- m-Hf0.5Zr0.5O2 (100) slab in vacuum (P21/c, 8 cation layers), alternating Hf and Zr planes, bare surfaces: LDA on r2SCAN+rVV10 geometries (remark: not checked against measurements) surface energy (mean of both faces) 1.9 J m-2, energy difference E − Em (m: bulk monoclinic P21/c phase) 410.6 meV per cation, absolute vacuum-level difference between the two surfaces 0.00 eV
- substrate-free HfO2 film with a thickness of 6 cation layers, cut parallel to the (001) plane of the polar Pca21 crystal, polar axis ∥ c, biaxial strain ε = -3%, 1 × (OH⁻ on the +P face, H⁺ on the −P face) added per 25 Å² surface cell: r2SCAN on r2SCAN+rVV10 geometries (remark: not checked against measurements) surface energy (mean of both faces, relative to the equally strained crystal and free H2O at 0 K) 1.4 J m-2, energy relative to the bulk monoclinic (P21/c) phase without strain and free H2O at 0 K 525.4 meV per cation, bulk energy change from the unstrained monoclinic (P21/c) phase to the parent crystal at the slab's strain 176.8 meV per cation
- m-ZrO2 (-111) slab in vacuum (P21/c, 5 cation layers), after adsorption of 3 H2O per 44 Å² on each of the two surfaces: r2SCAN on r2SCAN+rVV10 geometries (remark: the same calculation in r2SCAN+rVV10 missed its lab check) surface energy (mean of both faces, relative to the crystal and free H2O at 0 K) -0.1 J m-2, adsorption energy per H2O relative to the bare film (negative if favorable) -1.182 eV
- a free-standing (001) film of 6 cation layers cut from β (C2/m) Ga2O3, indexed on a 12.2 × 3.0 × 5.8 Å cell, 2×1 cell, with 2 × (O replaced by NH) on each face per 37 Å² cell: r2SCAN on r2SCAN+rVV10 geometries (remark: not checked against measurements) surface energy (mean of both faces, relative to the crystal and free NH3 and H2O at 0 K) 1.9 J m-2, energy relative to the bulk β (C2/m) phase and free NH3 and H2O at 0 K 367.0 meV per cation, reaction energy ΔE per replacement of O with NH on the pristine film, consuming NH3 and releasing H2O (negative if favourable) 0.326 eV